Computed values

With HSE, we obtain for ordered CdSe0.75S0.25 (space group P-43m, cubic) an energy relative to the composition-weighted average of CdS and CdSe in their F-43m forms of 4.439 meV atom⁻¹.